r2SCAN predicts that V5Ru2Pt3 in P2/m has a magnetic moment of 0.02 μB per atom.
r2SCAN predicts that AlWCa2 in #74 has a volume of 29.2 Å³ per atom.